Simulation summary

Within r²SCAN, HfTi₂Pd₉ (P4/mmm, #123) is found to have an on-site magnetic moment m_Ti of 0.11 μB.